First-principles data

crystal & case & theory & remark & activation barrier (from the adsorbed state) [eV] & transition-state energy (relative to the separated reactants) [eV] & reverse barrier [eV] \\
\hline
hydroxylated α-cristobalite SiO2(101) with 4.9 single silanols per nm² & etch step (*CH2)(*O)2SiF + HF(g) → (*O)2SiF2 + *CH3 (HF breaking the Si-C back bond; CH2 in place of one of the site's O neighbours), 1.63 nm² slab cell & HSE06-D3(BJ)//r2SCAN+rVV10 & r2SCAN+rVV10 missed its lab check on barriers & 2.46 & 1.78 & 2.18 \\